First-principles data

compound  symmetry  system  method  mean distance to the nearest neighbour [Å]  distance between the film's outermost nuclei [Å]  shortest distance between two atoms [Å]
tetragonal Fe2IrAl3(110)  P4/mmm  6.2 Å film  DFT-PBEsol  2.476  4.377  2.412